Crystal  Space group  System  Method  Remark  Result
VPd11  Cmmm  (010)-oriented surface, thickness t = 17.4 Å  HSE06 hybrid DFT  doubtful: it includes the strain energy of another functional's geometry  surface energy σ 1.47 J/m2
Zr2AgS4  Fd-3m  Cl dopant on a S site, 1-in-32 replacement  r2SCAN meta-GGA  -  near-Fermi-level density of states (DOS, window half-width ≈ 0.4 eV) 0.407 states/eV per atom